PBEsol run on MgZnCdHgTe₄ in #82 finished: hole mass (harmonic mean over directions) = 0.164 m_e, shear modulus (Hill average) = 15.30 GPa, Young's modulus (Hill average) = 40.95 GPa, elastic constant C11 = 54.25 GPa, elastic constant C12 = 36.06 GPa, elastic constant C13 = 35.85 GPa